Computed values

Q: What does MS2 give for intermetallic MgCu₂ (space group Fd-3m, No. 227)?
A: The elastic stiffness coefficient c33 is 148 GPa, the elastic stiffness coefficient c44 is 51.6 GPa and the elastic stiffness coefficient c66 is 51.6 GPa.
Experiment gives MgCu2 (Fd-3m) a C44 of 42.3 GPa.